- hydrogen interstitial (H_i) in low-density amorphous InGaZnO4, density 5.53 g/cc, model 3 (168 atoms/cell), Fermi level at EC, reservoir ½H2: r2SCAN meta-GGA (remark: a learned potential made the glass; not checked against measurements; includes a lasting rearrangement of the glass) minimum formation energy across sites in the -1 charge state (O–H configuration with two electrons trapped nearby) 0.21 eV